Computed values

We ran HSE06 on Y on C's site in C (Fd-3m) (charge +2, spin 3/2, about C3v symmetry, nucleus: C with 3 C at 1.50 Å and 1 Y at 2.05 Å, 3.13 Å from the atom with the most spin) (remark: the ground state is unsure) and found that its smallest-magnitude principal value of the ¹³C hyperfine tensor is -0.89 MHz, its principal ¹³C hyperfine coupling constant of intermediate magnitude is -0.89 MHz, its largest-magnitude principal component of the carbon-13 HFC tensor is 9.28 MHz and its core contribution to A_iso(¹³C) is -3.68 MHz.